Al0.75Sc0.25N in the layered hexagonal phase constrained flat, with anion-site O at 6.25% and compensating cation vacancies at 2.08% of cation sites, 0 GPa, Al35Sc12N45O3 quasirandom supercell, single configuration by r2SCAN+rVV10 => ECN(O) 3.4, average length of bonds to O 1.950 Å